First-principles data

| crystal | symmetry | case | method | remark | result |
|---|---|---|---|---|---|
| single W adatom on the Mo_0.75Au_0.25 top layer of Mo(110) | - | - | transition-state theory on RPBE with r2SCAN+rVV10's prefactor | not checked against measurements; the adatom is metastable, as it's lower once it enters or rearranges the surface; the added element's arrangement is assumed | rate per path of hopping in the easiest direction (25 °C) 1.7e-10 s⁻¹; rate per path of hopping in the easiest direction (100 °C) 4.8e-06 s⁻¹; rate per path of hopping in the easiest direction (250 °C) 0.57 s⁻¹; rate per path of hopping in the easiest direction (400 °C) 370 s⁻¹ |
| monoclinic hafnium(IV) oxide | P2$_1$/c | defect pair of substitutional W on the Hf site and substitutional Si on the Hf site (W$_{\mathrm{Hf}}$–Si$_{\mathrm{Hf}}$), net spin 2 μB at charge -2 and 1 μB at charge -3, in a metastable form at charge -2 | HISS | the pair isn't bound at some charges | mass-weighted displacement ΔQ between the charge states (-2/-3) 1.57 amu^½ Å; largest displacement of an atom between the charge states (-2/-3) 0.15 Å |
| Ge(111) terminated with one H per outermost Ge atom | - | etch step (*Ge)SiH3 + H(g) → *Ge• + SiH4(g) (H• breaking the last Si-Ge back bond, from the Si side), 1.25 nm² cell | rev-vdW-DF2//r2SCAN+rVV10 | r2SCAN+rVV10 missed its lab check on barriers; no saddle was found; semilocal DFT tends to lower or remove radicals' barriers | overall barrier (largest rise from any state to a later one, desorption included) 0.18 eV |
| gas-phase ligand exchange Ir(acac)3 + BH3 → IrH(acac)2 + BH2OC(CH3)(CHC(CH3)(O)) | - | acac: acetylacetonate | PW6B95-D3(BJ)//ωB97X-D3(BJ) | not checked against measurements | transition-state enthalpy at 298 K (relative to the separated reactants, singlet path, step 1 of 2) 11.1 kJ/mol |
| B diffusion along the Σ5 (001) twist grain boundary in bcc W | - | - | r2SCAN meta-GGA | this method missed its lab check | activation energy including any defect formation (along [310]) 2.27 eV; activation energy including any defect formation (along [-130]) 2.27 eV; activation energy in the easiest direction minus the bulk's 0.57 eV; activation energy in the easiest direction minus the bulk's, plus the segregation energy -3.94 eV |
| single O vacancy near where Al$_2$O$_3$ meets the As-terminated (001) face of In$_{0.5}$Ga$_{0.5}$As | - | 5.2 Å into the amorphous Al2O3 from interface 1, the upper As-terminated (001) face of In0.5Ga0.5As against Al2O3, at a site bonded to 3 Al | r2SCAN meta-GGA | one site in one model; one charge is only metastable; the glass itself may hold the carrier; not converged with the cell's size; a lower structure may be missing; the same calculation in HSE06 missed its lab check | transition level above valence band of In0.5Ga0.5As (+2/+1) 0.75 eV; transition level above valence band of In0.5Ga0.5As (+2/0) 0.69 eV |
| OH-terminated α-cristobalite SiO$_2$(101) bearing 4.9 single Si–OH groups per square nanometer | - | Se atom (in C3H9ClSbSeSi; bonded to Si and Sb; accepting an H bond from O) of the adsorbed product of the step O-SbCl2* + Se(SiMe3)2 → O-SbCl(Se(SiMe3))* + SiMe3Cl (earlier: SbCl3 binds at O-H and loses Cl as HCl), coverage 0.61 per nm² | r2SCAN ΔSCF on r2SCAN+rVV10 geometries | not checked against measurements; the product may have lower forms | initial-state part of the Se 3d5/2 shift (relative to Se bonded to 2 Si in gaseous Se(SiMe3)2) 0.94 eV |
| hydroxylated α-Al$_2$O$_3$(0001) with 15.3 bridging OH per nm² | - | reaction O-H* + SnMe(NMe2)3 → O-SnMe(NMe2)2* + HNMe2 (first ligand exchange), 1.37 nm² cell | RPBE//r2SCAN+rVV10 | r2SCAN+rVV10 missed its lab check on barriers; includes a rearrangement after desorption | overall barrier (largest rise from any state to a later one, desorption included) 1.58 eV |
| hexagonal lanthanum sesquioxide | P$\bar{3}$m1 | defect pair of a La vacancy defect and substitutional Y on the La site (v$_{\mathrm{La}}$–Y$_{\mathrm{La}}$), charge -3, atom: Y with 5 O at 2.19 to 2.50 Å, part of the defect | PBEsol ΔSCF on r2SCAN geometries | such values missed their lab check, which had only other elements | core-level Y 3d binding-energy shift (relative to Y on La's site at charge 0) -0.52 eV |
| Te_Se in free-standing monolayer Janus 2H-MoSSe | - | - | HSE06 hybrid DFT | - | most stable charge with Fermi level in mid gap 0.00 e; only stable charge 0.00 e |
| single Si vacancy in the near-interface region of Si$_2$N$_2$O on (001)-oriented Si | - | 0.9 Å into the Si from interface 2, at a site bonded to 1 N + 1 O + 2 Si | HSE06 hybrid DFT | one site in one model; the carrier is trapped on other atoms nearby; this method missed its lab check | isotropic Si-29 hyperfine coupling of the atom with the most spin (charge state -1) -439.6 MHz |
| the reaction SiH2I2* → SiHI2* + H* on Co/Si-terminated CoSi(100) precovered with 1.9 (EtCp) per nm² | - | 1.56 nm² cell | RPBE//rev-vdW-DF2 | the clean surface's cell may differ in width; the clean surface's value is doubtful | energy of the transition state less that on the clean surface, both relative to the gas -0.13 eV |
| gaseous Rh(allyl) | - | name: (allyl)rhodium | binary-encounter-Bethe (BEB) theory on G0W0 levels//ωB97X-D3(BJ) | not checked against measurements | peak total electron-impact ionization cross section 17.5 Å²; electron energy at the peak of the ionization cross section 68 eV |
| aqueous-phase Hf–O bond breaking by HCl in the Hf(OH)$_3$-OAl(OH)$_2$(H$_2$O) cluster modelling doped or mixed-composition HfO$_2$ | - | 3 further explicit waters, etchant at 1 mol/L, its parts already together, direct path with no adduct | ωB97M-V/C-PCM//B3LYP-D4 | this method missed its lab check; includes the metal's uptake of water; the metal may hold too few waters; forms with a further bridge, which can be much lower, were left out | Gibbs energy of the reactant complex relative to the separated reactants (25 °C) -130.8 kJ/mol; Gibbs energy of the transition state relative to the separated reactants (Hf-Cl forms and Hf-O breaks, 25 °C) -92.7 kJ/mol; Gibbs energy of the product complex relative to the separated reactants (25 °C) -131.4 kJ/mol |
| bare Cu(111) | - | N atom (bonded to 2 C and Sb) of intact adsorbed Sb(NMe2)3, coverage 1.14 per nm² | r2SCAN on r2SCAN+rVV10 geometries | - | Bader charge of N (ground state) -1.30 e; Bader charge of N (with the core hole, counting its charge) -1.19 e; adsorbate's gain of Bader electrons with the core hole (which overstates the charge transfer) 0.74 |
| non-crystalline Ga$_2$O$_3$ | - | Ga atom (neighbours O at 1.89, 1.94, 1.94 and 1.97 Å; H at 1.65 Å; nearest metal Ga at 2.79 Å; 1.65 Å from the defect) at interstitial H (charge -1; as H on metal; nearest metals Ga at 1.7 Å, Ga at 1.8 Å, Ga at 2.6 Å, Ga at 2.9 Å and Ga at 3.2 Å) | LAK on r2SCAN geometries | such values missed their lab check; a learned potential made the glass; usually not the lowest form at this charge | quadrupole coupling C_Q of ⁷¹Ga 15.9 MHz; field-gradient asymmetry η 0.83 |
| amorphous In-Zn oxide (In:Zn = 1:3) | - | O atom (bonded to 1 In and 3 Zn at 1.97 to 2.13 Å), defect-free, quenched sample 6 | r2SCAN meta-GGA | such values missed their lab check; a learned potential made the glass | quadrupole coupling C_Q of ¹⁷O 2.10 MHz; field-gradient asymmetry η 0.65 |
| the gas-phase abstraction RuH2(PF3)4 + CH3 → RuH(PF3)4 + CH4 | - | - | transition-state theory with Eckart tunneling on PW6B95-D3(BJ)//ωB97X-D3(BJ) | not checked against measurements; overstated, as the saddle lies below the reactants | log10 of the rate constant in cm³ molecule⁻¹ s⁻¹ (100 °C, high-pressure limit) -12.5; log10 of the rate constant in cm³ molecule⁻¹ s⁻¹ (200 °C, high-pressure limit) -12.5; log10 of the rate constant in cm³ molecule⁻¹ s⁻¹ (300 °C, high-pressure limit) -12.5; log10 of the rate constant in cm³ molecule⁻¹ s⁻¹ (400 °C, high-pressure limit) -12.5 |
| wurtzite GaN with 4.17% Be and 4.17% Ge on the cation sublattice | - | stress-free, one quasi-random Ga44Be2Ge2N48 cell, uniform polarization reversal through the layered hexagonal structure | r2SCAN+rVV10 | this method missed its lab check; real films switch at far lower fields | intrinsic coercive field from the path's steepest slope (forward) 38.0 MV/cm; intrinsic coercive field from the path's steepest slope (backward) 38.1 MV/cm |
| Mn diffusion along the coincidence interface of Cu(111) with N-terminated wurtzite AlN(000-1) | - | matched at 13:9 surface cells, rotated by 13.9°, AlN strained by -2.2% and -2.2% | RPBE | the same calculation in r2SCAN missed its lab check; an idealized interface; may depend on the cell's width; the cell's two interfaces act on each other across the thin layer | segregation energy from its most stable site in bulk Cu (negative if bound) -0.77 eV |
| F_O in amorphous Ga-Zn oxide (Ga:Zn = 5:1) | - | at an O site originally bonded to Ga at 1.86 Å, Ga at 1.86 Å, Ga at 1.95 Å | r2SCAN meta-GGA | a learned potential made the glass; not checked against measurements; one site in one model; one of its charges may have a lower form | transition level below conduction band (+1/-1) 0.00 eV |
| monoclinic zirconium(IV) oxide | - | defect pair of substitutional N on the O site and substitutional Ge on the Zr site (N$_{\mathrm{O}}$–Ge$_{\mathrm{Zr}}$), in its lowest form at each charge | HSE06 hybrid DFT | its two charges lie on unlike sites or axes; not checked against measurements | transition level above the valence band top at a hydrostatic volume change of -1.5% (+1/-1) 2.232 eV; transition level above the valence band top at a hydrostatic volume change of +1.5% (+1/-1) 2.214 eV; transition level above the valence band top at -1% strain under uniaxial stress along [100] (+1/-1) 2.267 eV; transition level above the valence band top at +1% strain under uniaxial stress along [100] (+1/-1) 2.169 eV |
| alpha-beryllium monoxide | - | substitutional Pb on the Be site (Pb$_{\mathrm{Be}}$), with the pure elements as reservoirs | HSE06 hybrid DFT | not converged with the cell's size; not checked against measurements | formation energy with Fermi level at valence band top (charge -4) 43.83 eV |
| Al3 As4 In1 | P$\bar{4}$3m | substitutional P on the Al site (P$_{\mathrm{Al}}$), an ordered alloy | r2SCAN with HSE06 band edges | a charge may not be stable | lowest stable charge -2 e |